| crystal | system | functional | remark | result |
|---|---|---|---|---|
| aqueous WO$_{2}$(OH)-OWO$_{2}$OH + H$_{3}$PO$_{4}$ reaction (W–O cleavage, WO$_{3}$ cluster model) | 4 extra explicit H2O, [etchant] = 1 M, incoming ligand coordinates to the metal first | ωB97M-V/SMD//B3LYP-D4 | this method missed its lab check; the change with temperature is unreliable; B3LYP-D4 and ωB97M-V disagree, so the saddle may be misplaced; the metal has fewer neighbors than in many solids, so may react far more easily than its film; the metal may hold too few waters; ωB97M-V's barriers on metals are below measured ones; forms with a further bridge, which can be much lower, were left out | overall free-energy barrier ΔG‡ (80 °C, largest climb from the reactants or any earlier minimum) 53.4 kJ mol⁻¹; per-bond log10 TST rate (rate in s⁻¹) for 1 M etchant at T = 80 °C 5.0; overall free-energy barrier ΔG‡ (160 °C, largest climb from the reactants or any earlier minimum) 56.2 kJ mol⁻¹; per-bond log10 TST rate (rate in s⁻¹) for 1 M etchant at T = 160 °C 6.2 |
| monoclinic HfO$_{2}$ | interstitial As atom, 1×10²⁰ cm⁻³ of defects in the +3 charge state, neglecting phonon-carrier scattering | HSE06 (partly with r²SCAN force constants) + T-matrix and Boltzmann transport | the same calculation in r2SCAN missed its lab check on dopants that give free carriers; the defect's scattering is probably a little low; the host's anharmonic force constants fit less well than usual | ⟨τ$_{ph}$-def⁻¹⟩ at 1.5 THz 7.3 ns⁻¹; ⟨τ$_{ph}$-def⁻¹⟩ at 2 THz 31 ns⁻¹; ⟨τ$_{ph}$-def⁻¹⟩ at 3 THz 130 ns⁻¹; ⟨τ$_{ph}$-def⁻¹⟩ at 4 THz 150 ns⁻¹; ⟨τ$_{ph}$-def⁻¹⟩ at 6 THz 170 ns⁻¹; ⟨τ$_{ph}$-def⁻¹⟩ at 8 THz 190 ns⁻¹ |